Simulation summary

With r2SCAN+rVV10, we obtain for the etch step (*O)3SiF + COF2(g) → (*O)2SiF2 + *OCOF (COF2 breaking the Si-O back bond) on single-silanol-terminated (101) surface of α-cristobalite SiO₂ with a hydroxyl density of 4.9 nm⁻² (A_cell = 1.63 nm²) (remark: charges from the smooth valence density) a Bader charge of the reacting Si atom at the transition state of 3.27 e, a Bader charge of the reacting O atom at the transition state of -1.38 e, a Bader charge of the reacting C atom at the transition state of 2.26 e and a Bader charge of the reacting F atom at the transition state of -0.67 e.